Computed values

Q: What does r²SCAN give for H interstitial in amorphous In-Si-O (In:Si = 14:1) (sample #1 (152 atoms), Fermi level at the CBM, relative to ½H₂) (remark: a learned potential made the glass; not checked against measurements; the trap may ionise in a larger cell)?
A: The formation energy at the most stable site (charge -1, as a hydroxyl beside two trapped electrons) is 1.37 eV.

Task: estimate the r2SCAN molecular dynamics result for the recoil ejection of Ga(OH) from the surface of GaN(0001) with 0.75 ML OH and 0.25 ML H₂O on top Ga sites (11.01 eV center-of-mass recoil of Ga(OH) along the outward normal, with its Ga atom 2.34 Å below the highest atom and 3 Ga-N bonds to the substrate, cell area 1.05 nm², T = 0 K, one trajectory).
Answer: gain in potential energy (at 151.3 fs) 8.53 eV and gain in potential energy (at 193.3 fs) 8.18 eV

Q: What does r2SCAN + one-dimensional multiphonon theory with HSE06 coupling give for a vacancy of Y in cubic Y2O3 (Ia-3) (on the Y site with 6 O neighbours at a mean 2.28 Å, net spin 2 μB at charge +1 and 1 μB at charge 0) (remark: the host also self-traps holes; from an extrapolated curve; such values missed their lab check badly, and real capture can be far faster)?
A: The direct multiphonon capture cross-section at 300 K (hole capture at charge 0) is 8.1e-16 cm².

Q: What does r2SCAN+rVV10 give for SiMe3(OH) adsorbed on bare monoclinic ZrO2(-111) (coverage 0.75 per nm², intact) (remark: at best metastable, as a reacted form is lower in r2SCAN+rVV10)?
A: The shortest bond from adsorbate O to surface Zr is 2.23 Å, the shortest hydrogen bond (O-H···O, from the adsorbate's H to the acceptor) is 1.43 Å, the largest change in O-H bond length on adsorption is 0.112 Å, the largest change in Si-O bond length on adsorption is 0.019 Å and the largest change in Si-C bond length on adsorption is 0.013 Å.

Q: What does r2SCAN-D4/SMD//B3LYP-D4 give for the cleavage of the Si–Br bond in the Si(SiH₃)₃–Br cluster model of halogen-etched silicon by OH⁻ in aqueous solution (1 M etchant, +2 explicit H2O, direct reaction, no adduct formed) (remark: this method missed its lab check)?
A: The Gibbs energy of the reactant complex relative to the separated reactants (25 °C) is 30.8 kJ/mol and the Gibbs energy of the product complex relative to the separated reactants (25 °C) is -94.2 kJ/mol.

Task: estimate the HSE06//r2SCAN+rVV10 result for initially bare tetragonal SrTiO3(001), TiO2-ended, after replacing 7.4 O per nm² by 2 Cl each (1.21 nm² cell) (remark: a rebuilt layer, which a real surface needn't reach).
Answer: highest occupied level of the slab's upper half (relative to vacuum) -7.99 eV and lowest unoccupied level of the slab's upper half (relative to vacuum) -4.49 eV

Q: What does r²SCAN give for a Zn atom (bonded to 4 O; 3.94 Å from the defect) at an O vacancy (charge 0; the missing O was bonded to 2 Ga and 1 Zn; nearest metals Ga at 1.4 Å, Zn at 1.7 Å, Ga at 1.8 Å, Zn at 3.3 Å and Ga at 3.5 Å) in amorphous oxide of Ga and Zn in the atomic ratio 2:1 (remark: such values missed their lab check; a learned potential made the glass)?
A: The quadrupole coupling C_Q of ⁶⁷Zn is 19.6 MHz and the field-gradient asymmetry η is 0.33.

Q: What does ωB97X-D3(BJ) give for the gas-phase protonolysis TS for Al(CH₃O)₂(CH₃) + CH₃OH → Al(CH₃O)₃ + CH₄ (S = 0 pathway)?
A: The magnitude of the imaginary frequency is 1291 cm-1, the Al-H distance (additional bond between the two reactants) is 1.80 Å, the Al-H Mayer bond order (additional bond between the two reactants) is 0.14 and the total Hirshfeld charge on the first reactant's atoms is -0.04 e.

Task: estimate the HSE06-D3(BJ)//r2SCAN+rVV10 result for the etch step (*Ge)2(*GeH)GeH + H2O(g) → (*Ge)2GeH(OH) + *GeH2 (H2O breaking the Ge-Ge dimer bond) on Ge(100)-(2×1), with one H on each dimer atom (1.28 nm² cell) (remark: not checked against measurements).
Answer: adsorption energy before reaction (negative if bound) -0.24 eV

Q: What does PBEsol on rescaled r2SCAN geometries give for N in an interstitial position (Nᵢ) in hexagonal Ti₅Si₃ (P6₃/mcm) (ground-state site, N–Ti coordination number 6, nitrogen uptake from NH₃ with H₂ evolution) (remark: not checked against measurements)?
A: The solution energy (without zero-point energy) is -2.83 eV and the solution energy (with zero-point energy from r2SCAN) is -3.26 eV.

Task: estimate the PBEsol ΔSCF on r2SCAN+rVV10 geometries result for a surface Al atom (bonded to 2 Al, and to O and C of the adsorbate; 1.1 Å above the adsorbate-free surface's top heavy atom) beside the adsorbed product of the step OMe* → O* + CH3* (earlier: OMe is adsorbed alone) on bare Al(111) surface (θ = 0.91 nm⁻²) (remark: its lab check passed, but had no case like this; the product may have lower forms).
Answer: core-level Al 2p3/2 binding energy (from the Fermi level, calibrated to one measured line) 73.03 eV and core-level Al 2p3/2 binding-energy shift (relative to the substrate's own line) 0.38 eV

Task: estimate the r²SCAN result for As on C's site next to a vacancy of C in C (Fd-3m) (net spin 1 μB at charge 0 and 0 μB at charge -1) (remark: such energies were too low in their lab check).
Answer: vertical emission energy if radiative (electron capture at charge 0) 3.30 eV, vertical photoionization energy (electron release from charge -1) 3.40 eV, vertical emission energy if radiative (hole capture at charge -1) 0.96 eV and vertical photoionization energy (hole release from charge 0) 1.05 eV

Task: estimate the RPBE//rev-vdW-DF2 result for Ni(CH₂CHCH₂)₂_ad → Ni(CH₂CHCH₂)(CH₂CHCH)_ad + H_ad on δ-Ni₂Si (100) (Ni-terminated, axes b < a < c).
Answer: activation barrier from the adsorbed reactant 0.82 eV

Q: What does TASK give for V_N near the Al₂O₃/GaN(0001) interface (in the GaN, 6.2 Å away from interface 2 with Al₂O₃, nitrogen face (0001̄)) (remark: one site in one model; shallow levels aren't counted)?
A: The stable charge with the Fermi level at the VBM of GaN is 1 e and the stable charge with the Fermi level at the CBM of GaN is -1 e.

Q: What does HSE06 on r2SCAN geometries give for GaAlAs2 (P-4m2) with S on 6.25% of the As sites (1.4×10²¹ cm⁻³) (ordered alloy, periodic array of neutral dopants, at the undoped r2SCAN lattice, no spin-orbit coupling) (remark: not checked against measurements; the sampled k-points may miss some valleys)?
A: The Fermi level above the conduction band edge (undoped host with as many electrons in jellium) is 0.505 eV.

Task: estimate the r²SCAN result for an O atom (bonded to 3 In and 1 Zn; 2.39 Å from the defect) at two interstitial H from a split H2 (charge 0; as one H on metal and a hydroxyl; the metals nearest to either H are In at 1.8 Å, In at 2.6 Å, In at 2.6 Å, In at 2.6 Å and In at 2.7 Å) in amorphous In-Ga-Zn-O (In:Ga:Zn = 4:1:1) (remark: not checked against measurements; a learned potential made the glass; with the core hole its sign may differ).
Answer: initial-state O 1s binding-energy shift (relative to its element's mean in the defect-free film) -0.12 eV and initial-state O 1s binding-energy shift (relative to the same atom without the defect) 0.04 eV

Task: estimate the optB88-vdW//rev-vdW-DF2 result for HCOOH* → HCO* + OH* on N(CH₃)₂-precovered Mo(110) (4.5 N(CH₃)₂/nm²) (1.12 nm² surface supercell) (remark: not checked against measurements; the layer rearranges into a higher form than its reference, and a lower one may exist).
Answer: reaction energy (each species adsorbed separately) -1.28 eV

Q: What does ωB97X-D3(BJ) give for the gas-phase protolysis MoO(CH3O)3Cl + CH3OH → MoO(CH3O)4 + HCl?
A: The Mo-O distance (new bond in the first product) is 1.90 Å, the Mo-O Mayer bond order (new bond in the first product) is 0.88, the Hirshfeld charge on the Mo in the first product is 1.00 e, the H-Cl distance (new bond in the second product) is 1.28 Å and the H-Cl Mayer bond order (new bond in the second product) is 0.99.

Q: What does GGA-PBEsol give for the band of the rock of CH3 bonded to C (the lower in wavenumber of 2 such; 4 modes per cell) at the reacting site after the step O-H* + Ru(EtCp)(dmpd) → O-Ru(dmpd)* + EtCpH (dmpd = 2,4-dimethylpentadienyl) on α-cristobalite SiO2(101) with 4.9 single silanols per nm² (1.6 nm² cell) (remark: such values missed their lab check in r2SCAN+rVV10; the product may have lower forms)?
A: The harmonic wavenumber (intensity-weighted mean) is 995 cm-1.

Q: What does r²SCAN give for an O atom (bonded to 2 In and 1 Ga at 1.81 to 2.13 Å) in amorphous In-Ga-Zn-O (In:Ga:Zn = 3:2:1) (undefected host, quenched structure no. 4) (remark: such values missed their lab check; a learned potential made the glass)?
A: The quadrupole coupling C_Q of ¹⁷O is 5.39 MHz and the field-gradient asymmetry η is 0.77.

Task: estimate the LAK on r2SCAN geometries result for an O atom (bonded to 4 Zn; to 5 Zn without the defect; 3.74 Å from the defect) at interstitial H (charge -1; as a hydroxyl; nearest metals Zn at 2.3 Å, Zn at 2.4 Å, Zn at 2.6 Å, Ga at 2.6 Å and Zn at 2.6 Å) in amorphous Ga-Zn oxide (Ga:Zn = 1:5) (remark: such values missed their lab check; a learned potential made the glass; metals trap two of the electrons, and in HSE06 such forms are almost never as stable as charge +1; includes a lasting rearrangement of the glass; the sign means little, as η is near 1).
Answer: quadrupole coupling C_Q of ¹⁷O -1.90 MHz

Q: What does r2SCAN+rVV10 give for the reaction N-Ta(NH2)2(NMe2)2* + NH3 → N-Ta(NH2)3(NMe2)* + HNMe2 (co-reactant's ligand exchange; following N-H* + Ta(NMe2)5 → N-Ta(NMe2)4* + HNMe2 and then N-Ta(NMe2)4* + NH3 → N-Ta(NH2)(NMe2)3* + HNMe2 and then N-Ta(NH2)(NMe2)3* + NH3 → N-Ta(NH2)2(NMe2)2* + HNMe2; the grafted Ta is bonded to one NH of the surface) on (0001) surface of β-Si₃N₄ covered with NH₂ (6.0 nm⁻²) and NH (6.0 nm⁻²) (1.50 nm² surface cell)?
A: The highest occupied level of the slab (after the step, with any gaseous product gone, relative to vacuum) is -4.30 eV, the lowest unoccupied level of the slab (after the step, with any gaseous product gone, relative to vacuum) is -1.08 eV and the change in the cell's outward dipole (after the step, with any gaseous product gone, from the surface before the step) is 0.06 e Å.

Task: estimate the HSE06 on r2SCAN geometries result for an O atom (bonded to 1 In, 1 Ga and 2 Zn; 2.33 Å from the defect) at interstitial H (charge -1; as H on metal; nearest metals In at 1.9 Å, Ga at 1.9 Å, Zn at 2.0 Å, Ga at 3.1 Å and Ga at 3.3 Å) in amorphous In-Ga-Zn-O (In:Ga:Zn = 1:3:2) (remark: such values missed their lab check; a learned potential made the glass; usually not the lowest form at this charge).
Answer: quadrupole coupling C_Q of ¹⁷O -1.50 MHz

Task: estimate the HSE06 on r2SCAN+rVV10 geometries result for wurtzite ZnO with Li on 8.33% of the cation sites and B on 8.33% of the cation sites (stress-free, one quasi-random Zn40Li4B4O48 cell) (remark: this method missed its lab check).
Answer: calculated band gap (counting any defect levels) 2.68 eV